r2SCAN predicts that In3GaAl4Sb3As5 (Pm) has an electron effective mass of 0.08 m_e.
r2SCAN predicts that ZnGeWO₆ (P3̄1c) has an electron effective mass of 1.19 m_e.
rev-vdW-DF2 predicts that a free-standing 2D crystal of ordered ReS₁.₅Se₀.₅ (P1̄) (2-layer slab) has an electron effective mass of 0.73 m_e.
TM predicts that yttrium disilicate (P4₃2₁2) has an electron effective mass of 0.83 m_e.
HISS predicts that SnPtS₂Se₂ (Cm) has an electron effective mass of 0.41 m_e.
PBEsol+D3(BJ) gives a free-standing 2D crystal of ordered GaTe₀.₅S₀.₅ (C2/m) (2-layer slab) (remark: doubtful: the result may have an error that comes from the set-up or the analysis) an electron effective mass of 0.20 m_e.
LDA predicts that a sheet of CdI2 (R-3m) (3 layers) has an electron effective mass of 0.46 m_e.
HLE17 gives ZrSnS4 (Pmc21) an electron effective mass of 0.59 m_e.
rev-vdW-DF2 gives a free-standing 2D crystal of γ-palladium(II) chloride (P2₁/c) (1 ML) an electron effective mass of 0.85 m_e.
r2SCAN+rVV10 predicts that a free-standing 2D crystal of bismuth rhodium bromide BiRhBr₆ (C2) (1 ML) has an electron effective mass of 3.31 m_e.
r2SCAN predicts that Ba₅BiSbO₂ (Cm) has an electron effective mass of 0.81 m_e.
r2SCAN+rVV10 predicts that a free-standing 2D crystal of lead(II) oxide (Pnma) (2-layer slab) has an electron effective mass of 0.30 m_e.
rMS-RPBEl gives a free-standing 2D crystal of Mg₂SeI₂ (R3̄m) (2-layer slab) an electron effective mass of 0.31 m_e.
r2SCAN+rVV10 predicts that Hf₃Zr₂S₂Se₈ (Cm) (remark: doubtful) has an electron effective mass of 0.52 m_e.
r2SCAN predicts that BaCuSbSe₃ (P2₁/m) has an electron effective mass of 0.29 m_e.
HLE16 gives LiAlSiGeO₆ (P2) an electron effective mass of 0.67 m_e.
HISS predicts that the calcium zinc oxide CaZnO₂ (Pnma) has an electron effective mass of 0.39 m_e.
LDA gives WMoS3Te (Cm) an electron effective mass of 0.52 m_e.
r2SCAN gives the barium calcium yttrium oxide BaCaY₄O₈ (F4̄3m) an electron effective mass of 0.47 m_e.
r2SCAN+rVV10 predicts that ordered CdS₀.₇₅Te₀.₂₅ (Cm) has an electron effective mass of 0.13 m_e.
mTASK predicts that LaPbO2Cl (P21/m) has an electron effective mass of 1.05 m_e.
r2SCAN gives NaSnF₂Br (P2₁/m) an electron effective mass of 0.75 m_e.
GAM predicts that AgInS2O8 (C2/m) has an electron effective mass of 0.51 m_e.
HSE06 gives IrPTe (Pmn2₁) an electron effective mass of 0.48 m_e.
AM05 gives Sr₂Bi₂Cu₂S₄TeSe (Amm2) an electron effective mass of 0.31 m_e.
r2SCAN+D3(BJ) gives Mo5Se9Te (Cm) (remark: doubtful) an electron effective mass of 0.63 m_e.
rMS-RPBEl predicts that magnesium germanium nitride (I4̄2d) has an electron effective mass of 0.24 m_e.
r2SCAN gives LiAgCuPS₄ (Aem2) (remark: doubtful) an electron effective mass of 1.14 m_e.
r2SCAN predicts that ordered InP₀.₂₅As₀.₇₅ (Pmn2₁) (remark: doubtful: the gap is so narrow that the bands may be inverted) has an electron effective mass of 0.02 m_e.
r2SCAN+rVV10 gives HfSeH₂ (R3̄m) an electron effective mass of 0.49 m_e.
LDA predicts that Sn₂Mo₂S₅Se₃ (Cm) (remark: doubtful: the gap is so narrow that the bands may be inverted) has an electron effective mass of 1.38 m_e.
HISS predicts that the magnesium mercury telluride MgHg₂Te₃ (Cc) has an electron effective mass of 0.10 m_e.